Computed values

* MoSi2 (I4/mmm), dissolved Ag, rich limits set by the pure elements or spontaneous vacancies, ignoring other compounds: RPBE on r2SCAN geometries (remark: the same calculation in r2SCAN missed its lab check; may not be converged with the cell's size; this route is in doubt) activation energy for Mo-vacancy-mediated diffusion at equilibrium under Mo-rich conditions, referenced to the most stable site 11.19 eV, Mo-rich equilibrium activation enthalpy of diffusion via V_Si, with its most stable site as the zero of energy 2.38 eV, Si-rich equilibrium activation enthalpy of diffusion via V_Mo, with its most stable site as the zero of energy 7.86 eV, activation energy for Si-vacancy-mediated diffusion at equilibrium under Si-rich conditions, referenced to the most stable site 3.19 eV